According to PBEsol, a (110)-cut slab of IrCu (film thickness ca. 8 Å, Miller indices {110} in the underlying tetragonal lattice, Ag substitution at the outermost Cu positions) has a N(E) within ~0.2 eV of E_F of 1.064 states/eV per atom.
According to PBEsol, the (010) surface of Au3In5Sb (space group Imm2) (13.9 Å film) (remark: doubtful) has a N(E) within ~0.2 eV of E_F of 0.438 states/eV per atom.